First-principles data

* Sc2TiSnO7 (#8): LDA (remark: doubtful: it includes the strain energy of another functional's geometry) enthalpy of formation -3.20 eV per atom
* ordered Ba0.25Ca0.75S (#65): SevenNet-l3i5+D3(BJ) (machine-learned potential) enthalpy of formation -2.25 eV per atom
* ordered Al2Sn0.5Si0.5S (#82): r2SCAN enthalpy of formation -0.39 eV per atom
* L12 TiAl3 (#221): r2SCAN enthalpy of formation -0.42 eV per atom; vs experiment: TiAl3 (γ, I4/mmm): formation enthalpy = -0.3687 eV/atom
* TiMo2CN2 (Cm): TM enthalpy of formation -0.84 eV per atom
* MoTaAlC (#186): LDA enthalpy of formation -0.39 eV per atom
* AgCuAl2 (#186): MACE-MPA-0 (machine-learned potential) enthalpy of formation -0.05 eV per atom
* TaMoPt6 (#187): MS1 enthalpy of formation -0.53 eV per atom
* TiZr2Zn3 (#123): PET-OMat-S (machine-learned potential) enthalpy of formation -0.26 eV per atom
* RuIrNi2Al4 (#25): MS-B86bl enthalpy of formation -0.79 eV per atom
* YSbV2O8 (#3): r2SCAN enthalpy of formation -2.55 eV per atom
* TiTaCN (#157): PBEsol enthalpy of formation -0.79 eV per atom
* Pt2CuAl (#47): AM05 enthalpy of formation -0.69 eV per atom
* GaInAsBi (#156): LAK (remark: doubtful: it includes the strain energy of another functional's geometry) enthalpy of formation -0.20 eV per atom
* CsAuS (#63): PBEsol+D3(BJ) enthalpy of formation -0.79 eV per atom
* Y2Sc2InN5 (#71): r2SCAN enthalpy of formation -1.63 eV per atom
* Hf3Cu (P4/mmm): PBEsol enthalpy of formation -0.09 eV per atom
* HfZr2S6 (R-3): optB88-vdW enthalpy of formation -1.89 eV per atom
* Ag3Al2GaS6 (#157): r2SCAN+D3(BJ) (remark: doubtful: it includes the strain energy of another functional's geometry) enthalpy of formation -0.79 eV per atom
* HgIn4As4S (#160): r2SCAN+D3(BJ)-ATM (remark: doubtful: it includes the strain energy of another functional's geometry) enthalpy of formation -0.36 eV per atom
* ordered Al0.5Ga0.5P0.25As0.75 (#25): optB88-vdW enthalpy of formation -0.51 eV per atom
* SrGaInS4 (#125): r2SCAN+D3(BJ)-ATM+SOC enthalpy of formation -1.33 eV per atom
* BaCaZn (#123): r2SCAN enthalpy of formation -0.12 eV per atom
* BaCaLi2P2 (P-3m1): PET-OMAD-S (machine-learned potential) enthalpy of formation -0.99 eV per atom
* Ga7AlAs7P (R3m): LDA (remark: doubtful: it includes the strain energy of another functional's geometry) enthalpy of formation -0.36 eV per atom
* CaPbSSe (R3m): r2SCAN enthalpy of formation -1.51 eV per atom
* ordered Ta0.5Nb0.5AsP (#8): SOGGA enthalpy of formation -0.68 eV per atom
* Ba2SbNbO6 (C2/m): SCAN+rVV10 enthalpy of formation -2.78 eV per atom
* CaPt2BP (#107): r2SCAN enthalpy of formation -0.70 eV per atom
* Ti3Co2Ga (#123): MACE-MPA-0 (machine-learned potential) enthalpy of formation -0.40 eV per atom
* W5Pt (#65): HSE06 enthalpy of formation 0.13 eV per atom
* CaMgTi4O8 (#38): SOGGA11 enthalpy of formation -2.47 eV per atom